Within HSE06, C substituting for N (next to 6 Nb) in Nb3MoN4 [P-6m2] (1 in 16) is found to have a substitution energy of 0.93 eV.

Within LDA, a thin film exposing the (100) face of intermetallic Pd2Zn5 (thickness ≈ 13 Å) is found to have a work function of 4.13 eV.

Within SevenNet-0+D3(BJ) (machine-learned potential), the (010) face of barium magnesium germanide (Ba3MgGe2) [#72] (d_slab = 7.7 Å) is found to have a surface energy of 0.31 J/m2.

The (11-20) face of ZnSe (zinc selenide) [#160] (d_slab = 4.0 Å) was studied in LDA, where its ionization energy equals 6.31 eV. Experiment gives ZnSe (phase not stated) an ionisation energy of 6.82 eV (photothreshold).

Within r²SCAN+SOC, TaW3Mo8 [Immm] is found to have a volume of 15.9 Å³/atom.

Within PET-OMAD-S (machine-learned potential), Na2CdSiSe3S [#8] is found to have a shear modulus (Hill average) of 13.94 GPa, a Young's modulus (Hill average) of 35.79 GPa, a highest zone-centre vibration of the computed cell of 475.2 cm⁻¹, an energy of mixing from Na2CdSiSe4 and Na2CdSiS4 in the I-42m structure of 2.147 meV/atom, a Poisson's ratio (Hill average) of 0.284 and a longitudinal speed of sound in a polycrystal of 3.314 km/s.

Fe3Co3NiPt [C2/m] was studied in EAM (force field), where its volume equals 11.5 Å³/atom.

Within PBEsol, intermetallic HfPdCuIn [#216] is found to have a lowest optical phonon at the zone centre (negative if imaginary) of 114.5 cm⁻¹.